DFT results

transition-state theory on HSE06-D3(BJ)//r²SCAN+rVV10 run on amorphous SiO2 with 4.1 OH per nm², reaction O-[C4H12NSi]* + MoO2Br2 → O-MoOBr2(O[C4H12NSi])* at a full inhibitor layer of bis(dimethylamino)dimethylsilane (bound by SiMe2(NMe2)2 + H* → SiC4H12N* + C2H7N; 2.1 per nm²), 1.45 nm² cell, gas at 10 Pa (remark: not checked against measurements; one patch of a glass that a learned potential made; the product can fall back, so it assumes a further step that takes 1 s; the slab has a lower form; with estimated vibrations) finished: log10 of the net rate per site in s⁻¹, ignoring competing reactions (250 °C) = -11.5, log10 of the net rate per site in s⁻¹, ignoring competing reactions (400 °C) = -12.2, log10 of the net rate per site in s⁻¹, ignoring competing reactions (550 °C) = -12.5